First-principles data

Compound  Symmetry  System  Theory  Lattice thermal conductivity along c at 300 K by the Boltzmann equation in r2SCAN [W/(m K)]
BiSb₃Zn₂  P4₁, no. 76  temperature: 300  r²SCAN  3.63